At the DLPNO-CCSD(T)/CBS//B3LYP-D4 plus ωB97M-V/SMD solvation level, the cleavage of the W–O bond by HF in water for the WO2(OH)-OWO2OH cluster model of WO3 (3 extra explicit H2O, [etchant] = 1 M, incoming ligand coordinates to the metal first) (remark: this method missed its lab check; the metal has fewer neighbors than in many solids, so may react far more easily than its film; the metal may hold too few waters; ωB97M-V's barriers on metals are below measured ones; forms with a further bridge, which can be much lower, were left out) shows an activation free energy at 25 °C (largest rise from the reactants or any earlier minimum) of 59.3 kJ/mol and a log10 of the Eyring rate constant per bond (s⁻¹) at 25 °C and 1 M etchant of 2.4.
According to r²SCAN, an O atom (bonded to 1 In and 3 Zn; 3.50 Å from the defect) at an O vacancy holding one H (charge -1; as H on metal; the missing O was bonded to 3 In; nearest metals In at 2.1 Å, In at 2.1 Å, In at 2.3 Å, In at 3.5 Å and Zn at 3.5 Å) in amorphous In-Zn mixed oxide with a molar In-to-Zn ratio of 1:5 (remark: not checked against measurements; a learned potential made the glass; it may ionize in a larger cell; metals trap two of the electrons, and in HSE06 such forms are almost never as stable as charge +1; without the cell's charged background, about 0.2 eV higher per unit of positive charge; with the core hole its sign may differ) has an initial-state O 1s core-level shift (CLS) from the mean O binding energy in the defect-free film of 0.29 eV and a defect-induced initial-state shift in the O 1s binding energy of the same atom of -0.02 eV.